compound	system	method	remark	result
•Si≡C3 defect near the interface of SiO<sub>2</sub> on polar-face 4H-SiC in model 3	0.6 Å into the 4H-SiC from interface 1, the Si face, (0001), of 4H-SiC against SiO2, total charge 0, reaction: Si-H → bare Si + H on a nearby anion	RPBE + transition-state theory with a kT/h prefactor	one path at one site in one model; the same calculation in HSE06 missed its lab check	log10 of the zero-point-corrected forward rate per second (at 125 °C) -24.7; log10 of the zero-point-corrected forward rate per second (at 400 °C) -9.1
a Si dangling bond (backed by two Si and one O) near the interface of HfO2/SiO2 on Si(001) (model 2)	0.5 Å into the Si from interface 1, the upper (001) face of Si against SiO2, total charge 0, reaction: Si• + H2O → Si-OH + H	r2SCAN + transition-state theory with a kT/h prefactor	one path at one site in one model; the released atom ends up bonded, not free; not checked against measurements	log10 of the zero-point-corrected forward rate per second (at 125 °C) 10.8; log10 of the zero-point-corrected forward rate per second (at 400 °C) 11.9; log10 of the zero-point-corrected reverse rate per second (at 125 °C) -12.0; log10 of the zero-point-corrected reverse rate per second (at 400 °C) -1.6
regular O atom near the interface of SiO2 on Si0.5Ge0.5(001) strained to Si	0.5 Å into the amorphous SiO2 from interface 2, total charge +1, reaction: H in a bond of the channel → H on the interface's O	HSE06 + transition-state theory with a kT/h prefactor	one path at one site in one model; more than one step, with one saddle converged; not checked against measurements	log10 of the zero-point-corrected forward rate per second (at 125 °C) -3.7; log10 of the zero-point-corrected forward rate per second (at 400 °C) 3.3; log10 of the zero-point-corrected reverse rate per second (at 125 °C) 0.5; log10 of the zero-point-corrected reverse rate per second (at 400 °C) 5.8